Calculated properties

phosphosilicate glass (P/Si molar ratio 0.125, simulated as Si₃₂P₄O₇₄), reaction P=O + HF → P(F)-OH of one molecule with one P=O bond, at one 1.45 Å bond picked as typical, with the attacked P bonded to O at 1.45, O at 1.57, O at 1.57 and O at 1.58 Å, and the double bond's O to 1 P, with the molecule beside it, before it reacts; r2SCAN+rVV10 (remark: the glass is a bond-switching model); Bader effective charge of the P being attacked 3.79 e; net charge of the double-bond O atom (Bader partitioning) -1.48 e; QTAIM charge of the molecule's F atom -0.81 e; atoms-in-molecules (AIM) net charge of the transferred hydrogen 0.77 e
amorphous Si₂₈B₆P₄O₇₅ (BPSG, 3 B : 2 P : 14 Si), reaction P-O + H2 → P-H + H-O of one molecule with one P-O bond, at one 1.57 Å bond picked for a low product, with the attacked P bonded to 4 O, and the leaving O to 1 P and 1 Si at an angle of 163° to the bond, in the product; r2SCAN+rVV10 (remark: the glass is a bond-switching model); Bader effective charge of the P being attacked 3.49 e; Bader charge on the leaving O atom -1.50 e; QTAIM charge of the molecule's attacking H atom -0.48 e; atoms-in-molecules (AIM) net charge of the transferred hydrogen 0.69 e